crystal, space group, system, method, remark, result, measured
Zr5Al2C3, R-3m, -1.6% uniaxial strain along [0001], GGA-PBEsol, -, density of electronic states g(E) within roughly 0.2 eV on either side of the Fermi level 0.288 states/eV per atom; strain energy E_s 3.066 meV per atom; applied uniaxial stress (σ > 0 for tension) -3.710 GPa, -
CsNaF2, R-3m, +1% biaxial strain in the (0001) plane, GGA-PBEsol, -, m_e* 0.44 m0, -
In2SeS, Pm, Pm order with 61% unlike pairs, PET-MAD-S 1.6+D3(BJ) (machine-learned potential), -, energy per atom referenced to the Pm-ordered phase with 50% unlike pairs -1.749 meV per atom, -
tetragonal CaTiO3, P4mm, lattice parameters set to PbTiO3 values, HSEsol, -, calculated band-gap energy 3.9 eV, unstrained CaTiO3 (Pnma): band gap 3.6 eV (approximate)
AlB2-type NbB2, P6/mmm, -, r²SCAN, -, lowest zone-center optical phonon frequency (negative if imaginary) 427.4 cm-1, -
Fe2PdMn, P3m1, +2% biaxial strain in the (0001) plane, GGA-PBEsol, not the ground state; doubtful, magnetic moment 0.5 μB per atom, -
orthorhombic HfTi2VO8, Pmmm, -, GGA-PBE, -, enthalpy of formation -2.9 eV per atom, -
half-Heusler MnPtSn, -, "(111) biaxial strain, ε = +2%", GGA-PBEsol, -, magnetic moment 1.2 μB per atom, "unstrained MnPtSn (C1b, F-43m): saturation moment per atom 1.17 μB"
rhombohedral Al4HfZrC5, R3m, "(0001) biaxial strain, ε = -3%", SevenNet-l3i5 (machine-learned potential), -, mean atomic volume 11 Å3/atom, -
Bi2O3, Fd-3m, -, HSE06@PBE, -, calculated minimum direct band gap 4.066 eV, "Bi2O3 (β, tetragonal, P-421c): band gap 2.58 eV"
monoclinic ordered Sn0.25Ge0.75S, C2/m, "(001) biaxial strain, ε = -1%", r²SCAN, -, "strain energy E_s 1.809 meV per atom; average in-plane normal stress (+ tensile, − compressive) -1.234 GPa", -
TiZrNTe2, -, "two-dimensional (2D) nanosheet, biaxially strained in plane by -0.75%", GGA-PBE, doubtful, WF 4.3 eV, -